Computed values

Within BEEF-vdW on rescaled rev-vdW-DF2 geometries, Ga in place of one Ti atom 1.3 Å below the Al-terminated γ-TiAl(110) surface (indices of the four-atom cell) (remark: the same calculation in rev-vdW-DF2 missed its lab check on pure metals) is found to have a substitution energy E_sub with GaH₃ gas minus 3/2 H₂ as the Ga reservoir and solid Ti as the Ti reservoir of -1.45 eV and an energy of the impurity at this site relative to the same kind of site 4.2 Å deep (negative means more stable here) of -0.22 eV.

substitutional Ru at the Ni site 0.2 Å below the Al/Ni-terminated NiAl(110) surface was studied in rev-vdW-DF2 (remark: this method missed its lab check on pure metals), where its E_sub (Ru from Ru(s), Ni to FM Ni(s)) equals 0.22 eV and its energy of the impurity at this site relative to the same kind of site 4.2 Å deep (negative means more stable here) equals 0.20 eV.